Nb2HfS9 (P2_1/m, monoclinic) by vdW-DF-cx → formation enthalpy -1.02 eV per atom
Na6MgCl8 (Fm-3m) by r²SCAN → formation enthalpy -2.12 eV per atom
SrHoNiH5 (P21/m) by r²SCAN → formation enthalpy -0.59 eV per atom
Magnéli phase Ti5O9 by r2SCAN+U → formation enthalpy -3.25 eV per atom; vs expt.: formation enthalpy -4319.5 kJ/mol (298 K)
Sn3Cu4 (R-3m, rhombohedral) by r²SCAN → formation enthalpy 0.16 eV per atom
Al3Li (R-3m, rhombohedral) by GGA-PBEsol → formation enthalpy -0.03 eV per atom
Sc5B4N3 (P-3m1, trigonal) by r²SCAN → formation enthalpy -1.52 eV per atom
ErCl3 (Pnnm) by r2SCAN+rVV10 → formation enthalpy -2.68 eV per atom; vs expt.: ErCl3 (C2/m): formation enthalpy -998.7 kJ/mol, or -2.588 eV/atom (298 K)
SnNb2Ti (P4_2/mmc, tetragonal) by r²SCAN → formation enthalpy -0.25 eV per atom
Ni4LiO5 (C2/m, monoclinic) by r2SCAN+U → formation enthalpy -1.32 eV per atom
H2Se4O9 (P1, triclinic) by r2SCAN+rVV10 → formation enthalpy -0.80 eV per atom
ScAsS3 (Pnma, orthorhombic) by r²SCAN → formation enthalpy -1.11 eV per atom
LaCd2ZnP3 (Cmcm) by r2SCAN+rVV10 → formation enthalpy -0.69 eV per atom
TbTlSe2 (R-3m, rhombohedral) by r2SCAN+rVV10 → formation enthalpy -1.61 eV per atom
ScNb4C4N (P4/nmm) by r²SCAN → formation enthalpy -0.94 eV per atom
L12-ordered Pd3Co by r²SCAN → formation enthalpy 0.01 eV per atom
rutile-type OsO2 by HSE → formation enthalpy -0.91 eV per atom; vs expt.: formation enthalpy -294.55 kJ/mol (298 K)
BeZnS2 (P-4m2, tetragonal) by HSE → formation enthalpy -1.04 eV per atom
Ag2CuAsSe2S2 (Pmn21) by r2SCAN+rVV10 → formation enthalpy -0.13 eV per atom
MgLi2B2 (R-3m, rhombohedral) by r2SCAN+rVV10 → formation enthalpy -0.13 eV per atom
ZnMgSi2As4 (I-4, tetragonal) by r²SCAN → formation enthalpy -0.34 eV per atom
Ge5P12Se5 (P2_1/m, monoclinic) by r2SCAN+rVV10 → formation enthalpy -0.04 eV per atom
Te2Se (P3_1, trigonal) by r2SCAN+rVV10 → formation enthalpy 0.00 eV per atom
Sn2Nb3Ta3 (Amm2, orthorhombic) by r²SCAN → formation enthalpy -0.12 eV per atom